Simulation summary

We ran transition-state theory on HSE06-D3(BJ)//r2SCAN+rVV10 on the reaction CoCp2 → Co(C5H5)* + C5H5* (CoCp2 = bis(cyclopentadienyl)cobalt) on a-HfO2 with an OH site density of 6.7 sites/nm² (in-plane cell area 1.19 nm², pressure of the gas 10 Pa) (remark: r2SCAN+rVV10 missed its lab check on sticking probabilities; a lower path may exist; a spin crossing wasn't calculated; a structure isn't fully relaxed; its electronic state is in doubt; one patch of a glass that a learned potential made; the path was followed in a higher electronic state; the product can fall back, so it assumes a further step that takes 1 s; the saddle covers only part of the step; with estimated vibrations) and found that its base-10 logarithm of the per-site net rate in s⁻¹ at 150 °C, assuming no competing reactions is -8.1, its base-10 logarithm of the per-site net rate in s⁻¹ at 250 °C, assuming no competing reactions is -8.2, its base-10 logarithm of the per-site net rate in s⁻¹ at 350 °C, assuming no competing reactions is -9.0 and its base-10 logarithm of the per-site net rate in s⁻¹ at 450 °C, assuming no competing reactions is -9.6.